AlPdCaBa (R3m)
functional: r2SCAN+rVV10
formation energy: -0.44 eV per atom

BaCuSeF (P4/nmm), Se vacancy
functional: DD-RSH-CAM
trap level Et − Ev (2+/0): 1.27 eV
trap depth Ec − Et (2+/0): 2.14 eV
trap level Et − Ev (0/1-): 2.81 eV
trap depth Ec − Et (0/1-): 0.61 eV
trap level Et − Ev (1-/2-): 3.18 eV
trap depth Ec − Et (1-/2-): 0.23 eV

monazite-type BiPO4 (P21/c), C on O's site, site 4e at 0.35 0.6 0.04
functional: r2SCAN with HSE06 band edges
remark: further charges may be stable
no. of unpaired electrons for defect charge +4: 0.00
no. of unpaired electrons for defect charge 0: 0.00
no. of unpaired electrons for defect charge -1: 1
no. of unpaired electrons for defect charge -2: 0.00

TiZrPb2O6 (R3m), P substitutional on Ti (PTi)
functional: DD-RSH-CAM
ZPL energy for hole capture by the 0 charge state: 2.91 eV
Franck-Condon shift dFC for capture of a hole by a center of charge 0: 0.86 eV
average vibrational quantum for hole capture by a center of charge 0: 78 meV
classical hole capture barrier (q = 0): 1.22 eV
peak emission energy Eem for hole capture at charge 0 (if radiative): 2.05 eV
300 K emission peak width (FWHM) for capture of a VBM hole by the 0 charge state: 0.64 eV

C3H5CuN4S (P21/c)
functional: r2SCAN+rVV10
energy per unit area required to peel a layer from the bulk: 16.6 meV Å⁻²
E_exfol/atom: 20 meV per atom
monolayer ionization potential: 4.04 eV
electron affinity of the monolayer: 1.41 eV
layer thickness between outermost atomic planes: 9.77 angstrom

ordered Cd0.8Zn0.2Te (R3m), missing Te atom (VTe), on the 3a site, fractional coordinates 0, 0, 0.15
functional: DD-RSH-CAM
remark: further charges may be stable
trap level Et − Ev (2+/0): 1.17 eV
trap depth Ec − Et (2+/0): 0.81 eV

Fe3C-type Pt3Si(100) slab, outermost layer 2 Pt, subsurface Si, 2 Pt and Si
functional: r2SCAN
direction-averaged surface stress (tensile positive): 0.3 N/m

ordered Cd0.5Zn0.5Se (P-4m2), F substitutional on Se (FSe)
functional: HSE06
trap level Et − Ev (1+/1-): 1.62 eV
trap depth Ec − Et (1+/1-): 0.22 eV